Crystal; Symmetry; Case; Method; Remark; Log10 of the permeability in atoms/(m s) (100 °C); Log10 of the permeability in atoms/(m s) (400 °C); Log10 of the permeability in atoms/(m s) (800 °C)
ruthenium metal; P63/mmc; S diffusing interstitially, in the fastest direction, within the (001) plane, under 1 bar each of H2S and H2, as if the solution stayed dilute and no compound formed; RPBE + harmonic transition-state theory on rescaled r²SCAN geometries and vibrations; "not checked against measurements; the small cell strains the interstitial, raising its energy; the small cell strains the saddle, raising its energy"; -48.0; -17.9; -3.8
vanadium metal; Im-3m; F diffusing interstitially, under 1 bar of F2, as if the solution stayed dilute and no compound formed; r²SCAN+rVV10 + harmonic transition-state theory on rescaled r²SCAN geometries and vibrations; "not checked against measurements; run without spin, though r2SCAN would give the crystal moments; beyond the dilute limit, so only a formal value"; 42.8; 31.7; 26.6
zirconium boride; P6/mmm; Cl diffusing interstitially, in the fastest direction, along [001], under 1 bar of Cl2, as if the solution stayed dilute and no compound formed; RPBE + harmonic transition-state theory on rescaled r²SCAN geometries and vibrations; not checked against measurements; -146.8; -73.5; -39.5
molybdenum monocarbide; P-6m2; F diffusing interstitially, on the way F takes a site of C and pushes that atom out, in the fastest direction, along [001], under 1 bar each of HF and H2, as if the solution stayed dilute and no compound formed; r²SCAN + harmonic transition-state theory; not checked against measurements; -82.9; -37.9; -17.0
titanium disilicide; Fddd; I diffusing interstitially, at rest I takes a site of Si and pushes that atom out, with a the shortest axis and c the longest, in the fastest direction, along [001], under 1 bar of I2, as if the solution stayed dilute and no compound formed; RPBE + harmonic transition-state theory on rescaled r²SCAN geometries and vibrations; "not checked against measurements; the small cell strains the interstitial, raising its energy; the small cell strains the saddle, raising its energy; one saddle of the network is mostly a move of host atoms, with an assumed prefactor; one hop wasn't confirmed by a DFT saddle, so a barrier may be higher"; -88.1; -41.1; -19.3
Ti2CN; I41/amd; Cl diffusing interstitially, at rest Cl takes a site of C and pushes that atom out, in the fastest direction, along [001], under 1 bar each of HCl and H2, as if the solution stayed dilute and no compound formed; RPBE + harmonic transition-state theory on rescaled r²SCAN geometries and vibrations; "not checked against measurements; the lowest interstitial has a host atom off its site, which may take a high barrier to reach; in the undisturbed crystal it would dissolve less, bind to vacancies much more strongly and perhaps move faster; the small cell strains the interstitial, raising its energy; the small cell strains the saddle, raising its energy; a lower path may have been missed; reaching this path from the most stable site may cost more"; -138.5; -69.3; -37.2
trinickel silicide; Pm-3m; Cl diffusing interstitially, under 1 bar of Cl2, as if the solution stayed dilute and no compound formed; r²SCAN + harmonic transition-state theory; "not checked against measurements; the small cell strains the interstitial, raising its energy; the small cell strains the saddle, raising its energy; reaching this path from the most stable site may cost more"; -73.3; -32.8; -13.9